Computed values

[r²SCAN+rVV10] CuMnSe4VZn [I-4, no. 82]: V/N = 22.7 A^3/atom
[r2SCAN meta-GGA] Rb2Ag(CN)2 [P-1]: formation energy per atom = -0.14 eV atom⁻¹
[r²SCAN+U] Mn6O12W [R-3, no. 148]: magnetic moment = 1.26 Bohr magnetons per atom
[r²SCAN+rVV10] AuRb3Si4 [Pmmn, no. 59]: bulk modulus B = 25 GPa
[r2SCAN meta-GGA] NaVWO6 [P21/m]: V/N = 13.0 A^3/atom
[DFT (PBE)] B2 ruthenium monoaluminide [Pm-3m, no. 221]: magnetic moment = 0.00 Bohr magnetons per atom
[r²SCAN+rVV10] GaSi4P [P3m1]: formation energy per atom = -0.15 eV atom⁻¹
[r²SCAN+U] MnF2 [Pmn21]: D_calc = 4.34 g/cm3 [observed: MnF2 (P42/mnm): density 3.98 g/cm³ (single crystal)]
[DFT (PBEsol)] As2SiTi5 [I4/mcm, no. 140]: magnetic moment = 0.00 Bohr magnetons per atom
[r2SCAN meta-GGA] B3Nb2 [Cmcm, no. 63]: shear modulus G = 220.3 GPa, Young's modulus of elasticity = 527 GPa
[r²SCAN+U+rVV10] AgF4Mn [C2/m, no. 12]: formation energy per atom = -2.22 eV atom⁻¹
[rev-vdW-DF2] MgRuSn4 [I4/mcm, no. 140]: D_calc = 7.60 g/cm3, electronic density of states at the Fermi level N(E_F) = 0.244 per eV per atom